Simulation summary

## SiO2 on Si0.75Ge0.25(110) strained to Si, O vacancy (charge 0; 0.9 Å into the amorphous SiO2 from the interface; nearest its centre are Si at 1.4 Å, Si at 1.4 Å and O at 2.4 Å) in a stack
PBEsol on HSE06 geometries results
remark: atoms' shifts narrowly missed their lab check; one small model of the interface
defect-induced initial-state Si 2p core-level shift for one atom 4.0 Å from the defect center: 0.06 eV
initial-state contribution to the defect-induced Si 2p binding-energy shift ΔE_B of an individual atom 4.1 Å from the defect center (algebraically lower of 2 distinct shifts at that distance): -0.02 eV
defect-induced chemical shift of the silicon 2p binding energy (initial state, one atom, higher-valued of 2 environments at 4.1 Å from the defect centre): 0.09 eV

## SiO2 on Si(110), Si vacancy (charge -2; 6.7 Å into the Si from the interface; nearest its centre are Si at 1.2 Å, Si at 2.1 Å and Si at 2.1 Å) in a stack
PBEsol on HSE06 geometries results
remark: atoms' shifts narrowly missed their lab check; one small model of the interface
defect-induced initial-state Si 2p core-level shift for one atom 1.2 Å from the defect center: 0.38 eV
initial-state contribution to the defect-induced Si 2p binding-energy shift ΔE_B, averaged over 2 atoms 2.1 Å from the defect center (algebraically lower of 2 distinct shifts at that distance): -0.68 eV
defect-induced chemical shift of the silicon 2p binding energy (initial state, one atom, higher-valued of 2 environments at 2.1 Å from the defect centre): -0.59 eV
initial-state Si 2p binding-energy shift caused by the defect (mean over 2 atoms 3.5 Å from the defect's centre, the 3rd highest in value of 3 sorts there): -0.64 eV
change in Si 2p binding energy on introducing the defect (initial-state model, single-atom value, 2nd highest among 3 kinds of site 3.5 Å from the defect centre): -0.56 eV
initial-state ΔBE(Si 2p) due to the defect (single atom, highest ΔBE of 3 site types 3.5 Å from defect center): -0.45 eV

## orthorhombic-phase (100) Hf0.5Zr0.5O2 on top of a-SiO2, interstitial H (charge -1; 0.4 Å into the amorphous SiO2 from the interface; nearest its centre are H at 0.0 Å, Si at 1.6 Å and Zr at 2.1 Å) in a stack
PBEsol on HSE06 geometries results
remark: atoms' shifts narrowly missed their lab check; one small model of the interface; the alloy is an ordered stand-in
defect-induced initial-state Si 2p core-level shift for one atom 1.6 Å from the defect center: -0.42 eV
defect-induced initial-state Zr 3d core-level shift for one atom 2.1 Å from the defect center: -0.33 eV
defect-induced initial-state O 1s core-level shift for one atom 2.2 Å from the defect center: -0.59 eV
initial-state contribution to the defect-induced O 1s binding-energy shift ΔE_B of an individual atom 2.3 Å from the defect center (algebraically lower of 2 distinct shifts at that distance): -0.87 eV
defect-induced chemical shift of the oxygen 1s binding energy (initial state, one atom, higher-valued of 2 environments at 2.3 Å from the defect centre): -0.53 eV
defect-induced initial-state O 1s core-level shift for one atom 2.4 Å from the defect center: -0.24 eV

## nitrided SiO2 on the (0001) and (000-1) faces of 4H-SiC, O vacancy (charge 0; 2.0 Å into the amorphous SiO2 from the interface at the Si face (0001) of 4H-SiC; nearest its centre are Si at 1.5 Å, Si at 1.5 Å and O at 2.5 Å) in a stack
PBEsol on HSE06 geometries results
remark: atoms' shifts narrowly missed their lab check; one small model of the interface
defect-induced initial-state Si 2p core-level shift for one atom 3.5 Å from the defect center: -0.01 eV
defect-induced initial-state Si 2p binding-energy shift averaged over 2 atoms 3.7 Å from the defect center: -0.03 eV